| Compound | System | Theory | Remark | HOMO offset relative to the polar Pca2_1 film, with levels aligned at the anions [eV] | CBO with respect to the polar Pca21 film, aligned at the anions [eV] |
|---|---|---|---|---|---|
| t-Hf0.5Zr0.5O2 (P42/nmc) | in-plane lattice fixed to the polar phase's (101) plane at -3% biaxial strain, most stable orientation of this phase, one Hf16Zr16O64 special quasirandom structure | HSE06 on r²SCAN+rVV10 geometries | not checked against measurements | -0.03 | 0.15 |